DFT results

| formula | space group | theory | remark | energy of mixing from AsS2 and PS2 in the P-3m1 structure [meV/atom] |
|---|---|---|---|---|
| As2PS6 | #162 | rev-vdW-DF2 | doubtful: the cell and its end members may not have kept one structure | -24.20 |